DFT results

Calculations on Zr₃Mg in I4/mmm with DFT (r2SCAN) yield a wavenumber of the lowest-lying optical phonon at the Brillouin zone centre (negative if imaginary) of 104.8 cm^-1.
With DFT (PBEsol), we obtain for PdCo₅ in P3̄m1 (P = 15 GPa) a wavenumber of the lowest-lying optical phonon at the Brillouin zone centre (negative if imaginary) of 79.39 cm^-1.
Calculations on SbAsN₆ in R3 with BLYP+D3(BJ)+SOC yield a wavenumber of the lowest-lying optical phonon at the Brillouin zone centre (negative if imaginary) of 119.6 cm^-1.
Calculations on PtMo₂Ti in F4̄3m with MACE-MPA-0 (machine-learned potential) yield a wavenumber of the lowest-lying optical phonon at the Brillouin zone centre (negative if imaginary) of 133.7 cm^-1.
With PET-OMAD-S (machine-learned potential), we obtain for Al₂Sc in P6/mmm a wavenumber of the lowest-lying optical phonon at the Brillouin zone centre (negative if imaginary) of 143.0 cm^-1.
With DFT (PBEsol), we obtain for Al₂Ga₅SbAs₆ in R3m ([112̄0] axis strained uniaxially by +3%) a wavenumber of the lowest-lying optical phonon at the Brillouin zone centre (negative if imaginary) of 30.79 cm^-1.
Calculations on BiVNbTi in I4/mmm with HISS yield a wavenumber of the lowest-lying optical phonon at the Brillouin zone centre (negative if imaginary) of 70.12 cm^-1.
Calculations on CO2 in Pa-3 with PET-OMAD-S+D3(BJ) (machine-learned potential) yield a wavenumber of the lowest-lying optical phonon at the Brillouin zone centre (negative if imaginary) of 55.12 cm^-1.